orthorhombic Rb2IBrF2 [No. 63] by r²SCAN => formation energy per atom -2.02 eV per atom
rhombohedral ordered Sc0.6Ga0.2Al0.2N [No. 160] by r²SCAN => frequency of the lowest Γ-point optical mode (negative values denote imaginary frequencies) 63.55 cm⁻¹